{"formula": "RuTa3", "sg": "Pm-3n", "xc": "DFT (r2SCAN)", "cell volume per atom [Å³/atom]": 16.9}